We ran PET-OMAD-S (machine-learned potential) on Al2Ga4BAs7 (R3m) and found that its E_f is -0.21 eV per atom.
We ran r²SCAN on KRbS (P42/mmc) and found that its E_f is -1.23 eV per atom.
When ZnNiRuZr (Pmmm) is calculated with vdW-DF (remark: doubtful: it includes the strain energy of another functional's geometry), the E_f is -0.45 eV per atom.
When Hg2SiS4 (I-4) is calculated with MACE-MPA-0 (machine-learned potential), the E_f is -0.35 eV per atom.
When InAl2P2Sb (Cm) is calculated with GGA-PBEsol, the E_f is -0.30 eV per atom.
When Al3InP3Sb (Pmm2) is calculated with AM05, the E_f is -0.30 eV per atom.
We ran HSE on Cs4TeSeS4 (Cm) and found that its E_f is -0.92 eV per atom.
When Pt3Se4Te2 (P-3m1) is calculated with LDA (remark: doubtful: it relaxed to a cell whose proportions differ from the given one's by over 8%), the E_f is -0.39 eV per atom.
We ran r²SCAN on ZnHgCd2Se4 (Amm2) and found that its E_f is -0.64 eV per atom.
When Ni5CoLi3Ge3 (Imm2) is calculated with r²SCAN, the E_f is -0.28 eV per atom.
When RuLaNAs (P4/nmm) is calculated with BEEF-vdW, the E_f is -0.81 eV per atom.
We ran optPBE-vdW on PtSn2NbSe8 (P2/m) and found that its E_f is -0.41 eV per atom.
We ran GGA-PBEsol on PdNbGe (I4/mmm) and found that its E_f is -0.48 eV per atom.
We ran GGA-PBEsol on Ga3AsSb2 (P6_3mc) and found that its E_f is -0.15 eV per atom.
We ran GGA-PBEsol on HgZn3Te4 (Cm) and found that its E_f is -0.32 eV per atom.
We ran GGA-PBEsol on TaZr2C2N (I4/mmm) and found that its E_f is -1.07 eV per atom.
We ran optPBE-vdW on HfSi2GeO8 (Cmm2) and found that its E_f is -2.66 eV per atom.
We ran optB88-vdW on Ga7N3Sb2As2 (P1) (remark: doubtful: it includes the strain energy of another functional's geometry) and found that its E_f is -0.12 eV per atom.
We ran r²SCAN on V2HfTa3C6 (P4mm) and found that its E_f is -0.70 eV per atom.
We ran GGA-PBEsol on SnScAgO4 (I-4) and found that its E_f is -1.74 eV per atom.
When Zn5Se2Te3 (I-4m2) is calculated with PET-OMAD-S (machine-learned potential), the E_f is -0.49 eV per atom.
When Cd2GeTe4 (I-4) is calculated with WC (remark: doubtful: it includes the strain energy of another functional's geometry), the E_f is -0.20 eV per atom.
When ZnLi2Au (F-43m) is calculated with HSE, the E_f is -0.42 eV per atom.
We ran r2SCAN+D4 on AgSr2LiAs2 (P-6m2) and found that its E_f is -1.05 eV per atom.
We ran GGA-PBEsol on NbAl3O7 (Cmcm) and found that its E_f is -2.62 eV per atom.
When Cd4SeTe3 (Cmmm) is calculated with PET-MAD-S 1.6 (machine-learned potential), the E_f is -0.46 eV per atom.
We ran PET-MAD-S 1.6 (machine-learned potential) on Ti4Si3Pd (P4/mmm) and found that its E_f is -0.61 eV per atom.
We ran LDA on AlCo5 (Cmmm) (remark: doubtful: it includes the strain energy of another functional's geometry) and found that its E_f is -0.11 eV per atom.
We ran r²SCAN on AlPd8 (I4/mmm) and found that its E_f is -0.32 eV per atom.
We ran MS1 on A15 V3Sb (Pm-3n) and found that its E_f is -0.31 eV per atom.
When In3AlSr2 (Cm) is calculated with GGA-PBEsol, the E_f is -0.44 eV per atom.
When Sn2Pb2ZnTe5 (Imm2) is calculated with r²SCAN, the E_f is -0.32 eV per atom.